Calculated properties

RPBE//r2SCAN+rVV10 gives the reaction O-H* + O-ZrCl3* → (O)2ZrCl2* + HCl (later ligand exchange; following O-H* + ZrCl4 → O-ZrCl3* + HCl; the grafted Zr is bonded to one O and one OH of the surface) on OH-terminated α-cristobalite SiO2(101), 4.9 single SiOH/nm² (1.63 nm² surface cell) (remark: r2SCAN+rVV10 missed its lab check on barriers) an Ea of 0.61 eV, a reverse activation barrier measured from the adsorbed final state of 0.25 eV and an overall activation energy, largest rise from any state to a later one, with desorption included of 0.61 eV.

r2SCAN+rVV10 on rev-vdW-DF2 geometries gives an ordered monolayer of the carboxylic acid C7H6O2 (R-COOH → RCOO* + ½ H2, R = phenyl) on bare Cu(110) (3.72 molecules per nm², 1 per cell) (remark: this kind of calculation missed its lab check; such changes were mostly too negative; a thicker slab binds a little more weakly) a work function shift relative to the uncoated surface of -0.47 eV.

r2SCAN meta-GGA gives ZnSe (F-43m) with Na replacing 3.12% of the Zn atoms (6.9×10²⁰ cm⁻³) (periodic charge-neutral doping, pristine r2SCAN lattice constants, SOC not included) (remark: not checked against measurements) a number of mobile holes per impurity atom of 1.

DD-PBE0 on HSE06 geometries predicts that the Li–N complex (LiMg–NO) in magnesia (space group Fm-3m) (charge +3, spin 1/2, about Cs symmetry, nucleus: Mg with 6 O at 2.03 to 2.42 Å, 3.23 Å from the atom with the most spin, mean of 2 alike) (remark: the isotropic part lacks core polarization) has an isotropic hyperfine constant a(²⁵Mg) of -0.25 MHz and an anisotropic ²⁵Mg hyperfine coupling constant b (A∥ = a + 2b) of -0.16 MHz.

r2SCAN+rVV10//rev-vdW-DF2 predicts that the reaction TiI4* + Si* → TiI3* + SiI* on Si/Ti-terminated C54-TiSi2(131) (axes a < b < c) (remark: this method puts whole depositions too far uphill) has a ΔE of reaction with adsorbates at infinite separation of -0.09 eV.

rev-vdW-DF2 gives the reaction H2* → 2 H* on Al-terminated RuAl(100) precovered with 20.5 H per nm² (surface cell area 1.07 nm²) a d(H–H) at the saddle point for the bond being cleaved of 1.09 Å, a transition-state imaginary-mode wavenumber with immobile slab atoms, sign dropped of 1273 1/cm, a net Bader charge of the adsorbate at the transition state of -0.67 e and a zero-point vibrational energy correction to the forward reaction barrier of -0.12 eV.

r2SCAN on HSE06 geometries predicts that the La–Cu complex (La(Al)–Cu(i)) in sapphire (aluminium oxide) (charge state +3, total spin 1, approximate point group C1) has a combined contribution of all aluminum atoms to the net spin magnetisation of -0.01 electrons, a combined contribution of all copper atoms to the net spin magnetisation of 0.94 electrons, a combined contribution of all lanthanum atoms to the net spin magnetisation of 0.01 electrons and a combined contribution of all oxygen atoms to the net spin magnetisation of 1.06 electrons.

G0W0@ωB97X-D3(BJ)//ωB97X-D3(BJ) predicts that gaseous GeClBr2 (name: dibromochlorogermyl radical) (remark: not checked against measurements) has a binding energy of occupied level 1, counted from the highest, with levels of like energy grouped of 9.4 eV, a binding energy of occupied level 2, counted from the highest, with levels of like energy grouped of 11.1 eV, a binding energy of occupied level 3, counted from the highest, with levels of like energy grouped of 11.4 eV, a binding energy of occupied level 4, counted from the highest, with levels of like energy grouped of 11.6 eV, a binding energy of occupied level 5, counted from the highest, with levels of like energy grouped of 11.9 eV and a binding energy of occupied level 6, counted from the highest, with levels of like energy grouped of 11.9 eV.

rev-vdW-DF2 gives the band of the rock of NH2 bonded to Ga (one mode per cell) at the reacting site after the step N-H* + SiMe3(NMe2) → N-SiMe3* + HNMe2 on NH2/H-terminated GaN(10-10) (one NH2 on each surface Ga, one H on each surface N) (cell area 1.0 nm²) (remark: the product may have lower forms) a band position (harmonic approximation) of 872 1/cm.

PBEsol on r2SCAN geometries gives a Nb substitutional on Ti (NbTi) in titanium mononitride (space group Fm-3m) (remark: not checked against measurements) a defect formation energy of dissolved Nb, chemical potentials fixed by bulk Nb and bulk Ti of 1.52 eV.

RPBE//rev-vdW-DF2 predicts that the dissociation of adsorbed N2H4 into NH2NH* and H* on Ru(0001) bearing 1.3 2,4-dimethylpentadienyl per nm² (1.59 nm² cell, dmpd: 2,4-dimethylpentadienyl) (remark: the clean surface's cell may differ in width) has an ETS(covered) − ETS(clean), both relative to the gas phase of 0.29 eV.

r2SCAN meta-GGA predicts that AuCu(110) (space group P4/mmm) (L10, slab 17.1 Å, cell 1×1, relaxed, d = 1.42 Å at the cut, Cu- and Au-terminated faces) has a work function φ (on the side cut with Cu outermost) of 4.2 eV and a work function φ (on the side cut with Au outermost) of 5.1 eV.